Calculated properties

Crystal & Space group & Case & Theory & Remark & Result \\
\hline
amorphous multicomponent oxide with In, Ga and Zn cations in a mole ratio of 1:4:1 & - & nearest metal to an H on metal at an O vacancy holding one H (charge +1) & r2SCAN ΔSCF & not checked against measurements; a learned potential made the glass & 1-sigma scatter of the Ga 2p core-electron binding energy shift (ΔCEBE) across 21 sites where the atom concerned is gallium 0.31 eV \\
SiH$_{2}$Cl$_{2}$* → SiHCl$_{2}$* + H* on CoSi$_{2}$(111), Si-terminated, 3.6 CO nm⁻² precoverage & - & lateral cell area: 1.12 nm² & rev-vdW-DF2 & this method missed its lab check on clean surfaces' barriers; the clean surface's value is doubtful; it binds differently on the clean surface & ΔΔE_TS (covered − clean, each vs. gas phase) 0.36 eV \\
bare Pd(111) slab & - & Cl atom (in Cl3Si; bonded to Si; one of 2 alike) of reacted SiHCl3 (split into Cl3Si (on Pd) and H (on Pd)), coverage 0.95 × 10¹⁴ cm⁻² & RPBE ΔSCF on r2SCAN+rVV10 geometries & not checked against measurements; other products may be lower & Cl 2p3/2 binding energy shift relative to Cl bonded to Si in gas-phase SiHCl$_{3}$ (work function of the adsorbate-free surface added) -3.14 eV \\
a-In-Ga-O (cation ratio In:Ga = 2:1) & - & Ga atom (bonded to 5 O; 3.92 Å from the defect) at an O vacancy holding one H (charge -1; as H on metal; the missing O was bonded to 1 In and 2 Ga; nearest metals In at 1.7 Å, Ga at 1.9 Å, Ga at 2.4 Å, In at 3.2 Å and Ga at 3.4 Å) & LAK on r2SCAN geometries & such values missed their lab check; a learned potential made the glass; it may ionize in a larger cell; metals trap two of the electrons, and in HSE06 such forms are almost never as stable as charge +1 & ⁷¹Ga quadrupolar coupling constant C_Q 12.5 MHz \\
polar orthorhombic (Pca21) ZrO2 with Sr on 3.12% of the cation sites and W on 3.12% of the cation sites & - & stress-free, one quasi-random Zr30SrWO64 cell, uniform polarization reversal through the tetragonal structure & GGA-PBEsol & not checked against measurements & energy barrier to polarisation reversal, ΔE$_{b}$ 33.8 meV per formula unit; energy of the switched state relative to the initial state, with the dopant sites unchanged -6.0 meV per formula unit; half of the polarisation reversal 2P_s along the c-axis 53.1 μC/cm2 \\
amorphous multicomponent oxide with In, Ga and Zn cations in a mole ratio of 3:1:1 & - & Zn atom (bonded to 4 O; 3.67 Å from the defect) at an O vacancy with one H 3.6 Å away (charge -1; as H on metal; the missing O was bonded to 2 In and 1 Zn; the metals nearest to the vacant site are In at 1.6 Å, In at 2.1 Å, In at 2.2 Å, Zn at 2.6 Å and Zn at 3.1 Å) & r²SCAN & such values missed their lab check; a learned potential made the glass; it may ionize in a larger cell; metals trap two of the electrons, and in HSE06 such forms are almost never as stable as charge +1 & ⁶⁷Zn quadrupole coupling constant (C_Q) 19.4 MHz; EFG asymmetry parameter η 0.72 \\
monoclinic HfO$_{2}$ & P2$_{1}$/c & N–Ti complex (N$_\text{O}$–Ti$_\text{Hf}$), charge 0, spin 1/2, on the O site with 3 Hf at a mean 2.08 Å, about C1 symmetry, nucleus: Ti with 6 O at 1.87 to 2.29 Å and 1 N at 1.95 Å, part of the defect, 1.95 Å from the atom with the most spin & r2SCAN on HSE06 geometries & transition-metal guests' couplings missed their lab check; this charge is never the stable one; in a test radical the isotropic part was over 25% off the all-electron value & A$_{iso}$(⁴⁷Ti) 7.28 MHz; A$_{dip}$(⁴⁷Ti) (A∥ = A$_{iso}$ + 2A_dip) -0.36 MHz \\
silicon (100) surface (2×1) whose dimers each carry one hydrogen atom and one OH group, with all the groups on the same side of the row & - & F atom (in C4F5; bonded to C; F-C 1.36 Å) of reacted hexafluorobutadiene (split into C4F5 (on Si) and F (on Si)), coverage 0.85 × 10¹⁴ cm⁻² & HSE06 ΔSCF on r2SCAN+rVV10 geometries & not checked against measurements; the surface is metastable, as it has a lower form; other products may be lower & F 1s core-electron binding-energy shift relative to molecular C$_{4}$F$_{6}$ in the gas phase, F bound to C at 1.35 Å -2.00 eV \\
GaN & P6$_{3}$mc & Ga knock-on, wurtzite phase, primary knock-on atom with 4 N nearest neighbors, 192-atom simulation cell, T = 0 K, initial velocity along [0.91 -0.22 -0.69 -1], 48° from the vector to a nearest neighbor, aimed 0.9 Å wide of the N atom 4.5 Å ahead, one 29.7 eV recoil event & r2SCAN molecular dynamics & - & E$_{pot}$(t = 59.61 fs) − E$_{pot}$(perfect crystal) 18.98 eV; E$_{pot}$(t = 87.02 fs) − E$_{pot}$(perfect crystal) 22.71 eV; E$_{pot}$(t = 129.04 fs) − E$_{pot}$(perfect crystal) 21.33 eV; E$_{pot}$(t = 195.19 fs) − E$_{pot}$(perfect crystal) 19.67 eV; E$_{pot}$(t = 291.45 fs) − E$_{pot}$(perfect crystal) 18.06 eV; E$_{pot}$(t = 433.42 fs) − E$_{pot}$(perfect crystal) 17.18 eV \\
Si$_{0.5}$Ge$_{0.5}$(100)-p(2×2) (clean, asymmetric-dimer model) & - & reacted N2O (split into N2 (with no bond to the surface) and O (on Si)), coverage 0.82 × 10¹⁴ cm⁻² & r2SCAN on r2SCAN+rVV10 geometries & one random arrangement of the alloy; other products may be lower & vacuum-level shift upon adsorption (vs. the adsorbate-free surface) -0.01 eV \\
(110) SrTiO$_{3}$/CaTiO$_{3}$ perovskite SL & - & 3 and 1 cation planes in turn, stress-free, space group Pnc2, pseudocubic axes a ≤ b & LDA & not checked against measurements; omits the quantum motion that keeps real SrTiO3 non-polar & average polar shift of Ti in the a direction 0.000 angstrom; average polar displacement of Ti along b 0.000 angstrom; c component of the average Ti polar displacement 0.081 angstrom \\
a-InGaZnO$_{4}$ model prepared by cooling at 3 K/ps & - & O atom (bonded to 3 In; 3.28 Å from the defect) at an O vacancy holding one H (charge -1; as H on metal; the missing O was bonded to 1 In, 1 Ga and 1 Zn; nearest metals Ga at 1.6 Å, In at 1.9 Å, Zn at 1.9 Å, Ga at 3.2 Å and In at 3.5 Å) & r²SCAN & not checked against measurements; a learned potential made the glass; metals trap two of the electrons, and in HSE06 such forms are almost never as stable as charge +1; includes a lasting rearrangement of the glass; without the cell's charged background, about 0.2 eV higher per unit of positive charge; with the core hole its sign may differ & initial-state O 1s core-level binding energy shift relative to the O average in the defect-free film -0.22 eV; initial-state O 1s core-level binding energy shift relative to the same atom in the defect-free structure 0.07 eV \\
a-In-Ga-O (cation ratio In:Ga = 1:2) & - & In atom (bonded to 6 O; 2.79 Å from the defect) at interstitial H (charge +1; as a hydroxyl; nearest metals Ga at 2.3 Å, Ga at 2.5 Å, Ga at 2.6 Å, In at 2.8 Å and In at 2.9 Å) & HSE06 on r2SCAN geometries & such values missed their lab check, which had only other elements; a learned potential made the glass & quadrupole coupling constant C_Q of ¹¹⁵In -132 MHz \\
wurtzite AlN with Mg on 16.7% of the cation sites and Ti on 16.7% of the cation sites & - & (0001) film at -1% biaxial strain, one quasi-random Al32Mg8Ti8N48 cell, uniform polarization reversal through the layered hexagonal structure & HSE06 on r2SCAN+rVV10 geometries & not checked against measurements & energy barrier to polarisation reversal, ΔE$_{b}$ 326.7 meV per formula unit \\
a shorted capacitor of polar (Pca21) Hf0.5Zr0.5O2 (001) between RuAl(110) electrodes & - & 8 cation planes thick, ordered alloy, CsCl-type RuAl strained to fit the film, abrupt single-domain model, polarization counted from cubic fluorite, with 1/2 H added for each outermost cation at its top interface, polarized toward the top interface & TASK on r2SCAN+rVV10 geometries & the same calculation in HSE06 missed its lab check & electron Schottky barrier height with polarization pointing away from the interface 1.99 eV; electron Schottky barrier height with polarization pointing toward the interface 2.25 eV; p-type SBH (polarization away from the interface) 3.36 eV; hole Schottky barrier height with polarization pointing toward the interface 3.09 eV \\
the gas-phase dissociation Mg(OH)(Me-amd) → Mg(Me-amd) + OH & - & Me-amd: N,N'-dimethylacetamidinato & ωB97M-V//ωB97X-D3(BJ) & not checked against measurements & ΔE$_{diss}$(0 K) 4.97 eV \\
amorphous phase of Na$_{2}$Si$_{2}$O$_{5}$ & - & one H2O molecule, at one cell's bottleneck, in a ring of 4 Na, 2 Si and 6 O atoms, centred 0.4 Å from the nearest atom of the undisturbed glass, closest contact H to O 1.60 Å & transition-state theory on r2SCAN+rVV10 & not checked against measurements; a learned potential made the glass; bonds of the glass change; for the intact gas, which may also react with the glass; a lower path may be missing; uncertain by an order of magnitude or more; a real film may be far more permeable & log10 permeability coefficient (mol m⁻¹ s⁻¹ Pa⁻¹) for that cell at 200 °C, dilute gas -18.7; log10 permeability coefficient (mol m⁻¹ s⁻¹ Pa⁻¹) for that cell at 400 °C, dilute gas -17.9 \\
AlSb & - & W dopant on an Al site (W$_\text{Al}$), charge state +1, 2 unpaired electrons, free-carrier scattering neglected & r2SCAN + T-matrix and Boltzmann transport & this method missed its lab check on dopants that give free carriers; the defect's scattering is probably a little low; leaves out scattering by the defect's spin or reorientation & defect concentration giving Δκ$_{L}$/κ$_{L}$,0 = −10% at 300 K 3.4e+18 cm^-3; defect concentration giving Δκ$_{L}$/κ$_{L}$,0 = −50% at 300 K 4.5e+19 cm^-3 \\
V$_{2}$N & P$\bar{3}$1m & potassium impurity atoms dissolved, chemical potentials bounded by the elemental phases or spontaneous vacancy formation, competing compounds not considered & RPBE on r2SCAN geometries & the same calculation in r2SCAN missed its lab check & activation energy for V-vacancy-mediated diffusion at equilibrium under V-rich conditions, referenced to the most stable site 4.18 eV; activation energy for V-vacancy-mediated diffusion at equilibrium under N-rich conditions, referenced to the most stable site 2.91 eV \\
amorphous SiO$_{2}$ surface model (OH coverage = 4.1 nm⁻²) & - & band of the symmetric C-H stretch of CH3 bonded to C (mixed with the symmetric C-H stretch of CH2 bonded to C and O; one mode per cell) at the reacting site after the step O-H* + SiMe3(OEt) → O-SiMe2(OEt)* + CH4, A$_{cell}$ = 1.5 nm² & GGA-PBEsol & not checked against measurements; one small patch, and a learned potential made the glass; the product may have lower forms; rough, from few k-points & IR intensity per cell summed over both in-plane directions 4.9 km/mol \\
monoclinic ZrO$_{2}$ & - & Al–Ta complex (Al$_\text{Zr}$–Ta$_\text{Zr}$), charge +1, spin 1/2, about C1 symmetry, nucleus: O with 3 Zr at 2.04 to 2.19 Å, 2.78 Å from the atom with the most spin & HSE & a lower, rearranged state exists & principal component of A(¹⁷O) with the smallest absolute value -1.12 MHz; ¹⁷O HFC principal value A$_{ii}$ (second largest in magnitude) -1.45 MHz; ¹⁷O A-tensor eigenvalue of largest magnitude -21.6 MHz; core-polarization contribution to the ¹⁷O isotropic hyperfine coupling constant 5.59 MHz \\
bare ruthenium (0001) substrate & - & band of the antisymmetric W-F stretch of F bonded to W (one mode per cell) at the reacting site before the step WF4* → WF3* + F* (earlier: WF6 dissociates at its bond to F, then the fragment gives F to the face), A$_{cell}$ = 1.0 nm² & rev-vdW-DF2 & - & mean internuclear distance r of the bonds taking part in the stretch 1.858 angstrom \\
initially bare ZrN(100) with 7.2 N per nm² removed and 2 O put in place of each & - & A = 0.84 nm² per surface cell & r2SCAN+rVV10 & a rebuilt layer, which a real surface needn't reach & φ 3.34 eV; work function shift with respect to the unmodified surface 1.05 eV \\
the reaction Ti(CH3)2Cp2* → Ti(CH2)(CH3)Cp2* + H* on Si-terminated C54-TiSi2(111) precovered with 5.5 I per nm² & - & 1.82 nm² cell & rev-vdW-DF2 & this method missed its lab check on clean surfaces' barriers; the surface itself rearranges; the layer rearranges into a higher form than its reference, and a lower one may exist & activation barrier relative to the adsorbed reactant 1.40 eV \\
clean AlN(10$\bar{1}$0) surface & - & surface N atom (bonded to 3 Al, and to Hf of the adsorbate; 0.2 Å above the adsorbate-free surface's top heavy atom) beside adsorbed HfCp(NMe2)3 (with a ligand detached from its metal), coverage 0.59 × 10¹⁴ cm⁻² & r2SCAN on r2SCAN+rVV10 geometries & partly dissociated, with a bond stretched by over 18%; at best metastable, as a reacted form is lower & atoms-in-molecules (AIM) charge on N in the ground state -2.19 e; QTAIM charge of N in the presence of the core hole, including the hole's charge -1.67 e \\
monoclinic (P21/c) HfO2 with Tb on 6.25% of the cation sites and compensating vacancies on 1.56% of the O sites & - & stress-free, one quasi-random Hf30Tb2O63 cell & GGA-PBEsol & not checked against measurements & ΔE relative to the polar Pca2_1 phase -49.0 meV per formula unit \\
reaction of AlCl* with H* forming Al* and HCl* on Al/Ru-terminated RuAl(110) & - & - & harmonic transition-state theory on RPBE//rev-vdW-DF2 & the path's real top is probably higher; only an estimate, as no saddle converged & log10(k$_{f}$/s⁻¹) at 200 °C, per site at unit coverages -10.0; log10(k$_{f}$/s⁻¹) at 300 °C, per site at unit coverages -5.8; log10(k$_{f}$/s⁻¹) at 400 °C, per site at unit coverages -2.7; base-10 logarithm of the per-site reverse rate constant in s⁻¹ at 300 °C and unit coverages 13.1 \\
a-Ga-Zn-O (cation ratio Ga:Zn = 2:1) & - & Zn atom (neighbours O at 1.87, 1.91, 1.94 and 2.14 Å; nearest metal Ga at 2.76 Å), defect-free quenched configuration #4 & HSE06 ΔSCF on r2SCAN geometries & not checked against measurements; a learned potential made the glass & Zn 2p XPS binding energy shift vs. the mean over Zn atoms in the defect-free film 0.26 eV \\
OsAl & Pm$\bar{3}$m & suspended (110)-oriented film, 0.42 nm in thickness,, 2-layer slab & PBEsol on rescaled r2SCAN geometries & - & Fermi-level DOS per atom 1.10 states/(eV atom) \\
amorphous In-Zn oxide (In:Zn = 5:1) & - & O atom (bonded to 3 In and 1 Zn; 2.78 Å from the defect) at an O vacancy holding one H (charge -1; as H on metal; the missing O was bonded to 3 In; nearest metals In at 1.7 Å, In at 2.0 Å, In at 2.3 Å, In at 2.9 Å and Zn at 3.4 Å) & r²SCAN & such values missed their lab check; a learned potential made the glass; the structure isn't a minimum in HSE06; it may ionize in a larger cell; metals trap two of the electrons, and in HSE06 such forms are almost never as stable as charge +1 & ¹⁷O quadrupole coupling constant (C_Q) 1.67 MHz; EFG asymmetry parameter η 0.48 \\
MoSi$_{2}$ & I4/mmm & decohesion at a (001) layer of nitrogen atoms substituting for silicon, C11b, N areal density 2.44 atoms/nm², i.e. 1 per 4 primitive cells of the cleavage plane, no net charge, cleavage between layers separated by 1.33 Å, symmetric Si termination & r²SCAN & - & rigid-body separation energy E$_{sep}$ at a crack opening of 0.25 Å 0.330 J/m^2; rigid-body separation energy E$_{sep}$ at a crack opening of 0.45 Å 0.856 J/m^2; rigid-body separation energy E$_{sep}$ at a crack opening of 0.57 Å 1.206 J/m^2; rigid-body separation energy E$_{sep}$ at a crack opening of 0.65 Å 1.441 J/m^2; rigid-body separation energy E$_{sep}$ at a crack opening of 0.9 Å 2.136 J/m^2; rigid-body separation energy E$_{sep}$ at a crack opening of 1.4 Å 3.155 J/m^2 \\
gas-phase abstraction WH2Cp2 + Br → WHCp2 + HBr & - & - & ωB97X-D3(BJ) & - & partial atomic charge (Hirshfeld) on W in product 1 0.20 e; length of the newly formed Br–H bond in the second product 1.42 angstrom; Mayer bond order between the newly bonded Br and H atoms in the second product 0.99; net charge on Br in the second product from Hirshfeld population analysis -0.10 e \\